Calculated properties

vdW-DF3-opt1 run on orthorhombic Ba-Pd-Au compound BaPd5Au7 (No. 44), substitutional platinum impurity at the palladium site (PtPd) (next to 7 Au and 3 Pd), 20% Pt finished: N(E) within ~0.4 eV of E_F = 0.519 states/eV per atom
MS-B86bl run on TaW2MoAs6 (Cm), neutral Ta-on-As antisite (next to 1 As, 1 Mo, 2 Ta and 1 W), 30-atom cell finished: N(E) within ~0.4 eV of E_F = 0.418 states/eV per atom
HSE06 run on monoclinic Ru-Cu-Al compound Ru3CuAl6 (No. 5), substitutional manganese impurity at the copper site (MnCu), 1 in 4 finished: N(E) within ~0.4 eV of E_F = 0.236 states/eV per atom
HSE06 run on tetragonal CaNiCuSi2 (calcium nickel copper silicide) (No. 119), neutral nitrogen interstitial defect (N_i), 25-atom cell finished: N(E) within ~0.4 eV of E_F = 0.302 states/eV per atom
PBEsol run on cubic Pd-Al compound PdAl2 (No. 225), substitutional cobalt impurity at the aluminum site (CoAl), 1 in 16 finished: N(E) within ~0.4 eV of E_F = 0.453 states/eV per atom, spin polarization P close to the Fermi level = -11.67 %, M_tot per cell = 0.640 μ_B, highest spin magnetic moment among all atomic sites = 0.908 μ_B
HISS run on tetragonal Rh-Ni-Zn compound Rh3NiZn4 (No. 123), substitutional gallium impurity at the zinc site (GaZn) (14-fold site), 6.25% Ga finished: N(E) within ~0.4 eV of E_F = 0.283 states/eV per atom
BLYP run on Pd8Si2S (P-1) finished: N(E) within ~0.4 eV of E_F = 0.408 states/eV per atom
HSE06 run on rhombohedral Zr-Mn-Zn-Cu compound ZrMnZnCu3 (No. 160) finished: N(E) within ~0.4 eV of E_F = 0.303 states/eV per atom, spin polarization P close to the Fermi level = -55.96 %, highest spin magnetic moment among all atomic sites = 4.397 μ_B
MGGAC run on hexagonal Mn-Fe-Ga compound MnFe6Ga (No. 187) finished: N(E) within ~0.4 eV of E_F = 0.664 states/eV per atom, spin polarization P close to the Fermi level = -51.68 %, highest spin magnetic moment among all atomic sites = 3.838 μ_B
PBEsol run on hexagonal TiCoSi (titanium cobalt silicide) (No. 189), substitutional magnesium impurity at the cobalt site (MgCo), 1 in 9 finished: N(E) within ~0.4 eV of E_F = 0.718 states/eV per atom
HISS run on MgY2Ag5 (I4/mmm), neutral Ag-on-Mg antisite, 32-atom cell finished: N(E) within ~0.4 eV of E_F = 0.403 states/eV per atom
r²SCAN+SOC run on rhombohedral Sc-Pd-Sn compound Sc2Pd3Sn2 (No. 160), neutral palladium vacancy (VPd) (14-fold site), 28-atom cell finished: N(E) within ~0.4 eV of E_F = 0.554 states/eV per atom
r²SCAN+SOC run on tetragonal CaRh2GaGe (calcium rhodium gallium germanide) (No. 107), substitutional silicon impurity at the gallium site (SiGa), 1 in 5 finished: N(E) within ~0.4 eV of E_F = 0.371 states/eV per atom
r2SCAN run on orthorhombic FeAl3Si2 (iron aluminum silicide) (No. 60), substitutional germanium impurity at the silicon site (GeSi), 1 in 8 finished: N(E) within ~0.4 eV of E_F = 0.246 states/eV per atom
r2SCAN run on orthorhombic Ba3NiRu2Ir3As6 (No. 22) finished: N(E) within ~0.4 eV of E_F = 0.544 states/eV per atom
optPBE-vdW run on Sc12GaAl3 (P4/mmm), neutral Sc vacancy (site 3 of 5), 32-atom cell finished: N(E) within ~0.4 eV of E_F = 1.304 states/eV per atom
TM run on tetragonal Nb-Rh compound NbRh (No. 123), substitutional tungsten impurity at the niobium site (WNb), 25% W finished: N(E) within ~0.4 eV of E_F = 0.798 states/eV per atom
HSE12 run on In5Al (Cmmm), neutral In vacancy (site 3 of 3), 36-atom cell finished: N(E) within ~0.4 eV of E_F = 0.391 states/eV per atom
SOGGA run on monoclinic Co-Pd-Ni compound Co2Pd3Ni3 (No. 8) finished: N(E) within ~0.4 eV of E_F = 1.297 states/eV per atom, spin polarization P close to the Fermi level = -65.11 %, highest spin magnetic moment among all atomic sites = 1.871 μ_B
SG4 run on trigonal Au-Cu-Sn compound Au3Cu5Sn8 (No. 164) finished: N(E) within ~0.4 eV of E_F = 0.346 states/eV per atom
LDA run on rock-salt InSe finished: N(E) within ~0.4 eV of E_F = 0.435 states/eV per atom
r²SCAN+SOC run on rhombohedral Ba6Ga5N (barium gallium nitride) (No. 167), substitutional tin impurity at the gallium site (SnGa) (4-fold site), 1 in 10 (remark: doubtful: the average over energy may be far from the value at the Fermi level itself, and can even change the other way) finished: N(E) within ~0.4 eV of E_F = 0.447 states/eV per atom
PBEsol run on tetragonal Mg2ScZrAu2Ag2 (No. 115), substitutional hafnium impurity at the zirconium site (HfZr), 1 in 4 finished: N(E) within ~0.4 eV of E_F = 0.540 states/eV per atom
AM05 run on Si4CGe3 (P-4m2), As substituting for Ge (site 1 of 2), 1 in 12 finished: N(E) within ~0.4 eV of E_F = 0.146 states/eV per atom
TM run on tetragonal Ru-Ir-Ag compound Ru6IrAg (No. 123) finished: N(E) within ~0.4 eV of E_F = 1.178 states/eV per atom
HSE06 run on monoclinic Y-Co-Ni compound YCo4Ni8 (No. 12), neutral antisite cobalt on the nickel sublattice (CoNi) (10-fold site), 26-atom cell finished: N(E) within ~0.4 eV of E_F = 0.262 states/eV per atom, spin polarization P close to the Fermi level = -12.75 %, M_tot per cell = 28.37 μ_B, highest spin magnetic moment among all atomic sites = 2.107 μ_B
TASK run on trigonal BaAlP2O8 (No. 164) finished: N(E) within ~0.4 eV of E_F = 0.506 states/eV per atom
r2SCAN run on trigonal Pt-Cu compound Pt7Cu2 (No. 162), substitutional manganese impurity at the copper site (MnCu), 1 in 6 finished: N(E) within ~0.4 eV of E_F = 0.950 states/eV per atom, spin polarization P close to the Fermi level = 2.95 %, M_tot per cell = 4.969 μ_B, highest spin magnetic moment among all atomic sites = 4.172 μ_B
AM05 run on tetragonal NaLiFe2P2 (sodium lithium iron phosphide) (No. 99) finished: N(E) within ~0.4 eV of E_F = 0.546 states/eV per atom
PBEsol run on trigonal Pd-Pt-Sn compound PdPtSn (No. 157) finished: N(E) within ~0.4 eV of E_F = 0.303 states/eV per atom
r2SCAN run on CaZn2Al2 (I4/mmm), neutral Ca vacancy, 25-atom cell finished: N(E) within ~0.4 eV of E_F = 0.366 states/eV per atom
r2SCAN run on BaIrRhP2 (I-4m2) finished: N(E) within ~0.4 eV of E_F = 0.527 states/eV per atom